Computed values

formula, space group, case, method, lattice contribution to the thermal conductivity parallel to a [W/mK], LTC along the b-axis [W/mK], "κL,c [W/mK]", experiment
wurtzite CdS, No. 186, at a temperature of 300 K, r2SCAN+rVV10, 10, 10, 11, "thermal conductivity = 14 W/(m K) (greenockite, in the basal plane), thermal conductivity = 16 W/(m K) (greenockite, along c)"